Simulation summary

4H-silicon carbide (P63mc), pair made of a titanium substitutional on silicon and a nitrogen substitutional on carbon, 4H polytype, charge 0, spin 1/2, on the hexagonal site of C and the quasi-cubic site of Si, about Cs symmetry, nucleus: Ti with 3 C at 2.01 to 2.13 Å and 1 N at 2.11 Å, part of the defect and with the most spin | HSE06 hybrid DFT (remark: transition-metal guests' couplings missed their lab check; the orbital term is left out, and may be large) | axial ⁴⁷Ti hyperfine coupling b (A∥ = a + 2b): 13.0 MHz
aluminum nitride (AlN), pair made of a titanium substitutional on aluminum and a carbon substitutional on nitrogen, charge +1, spin 1/2, about C3v symmetry, nucleus: Ti with 3 N at 1.92 Å and 1 C at 1.97 Å, part of the defect, 1.97 Å from the atom with the most spin | DD-PBE0 on HSE06 geometries (remark: transition-metal guests' couplings missed their lab check; the orbital term is left out, and may be large) | axial ⁴⁷Ti hyperfine coupling b (A∥ = a + 2b): -7.92 MHz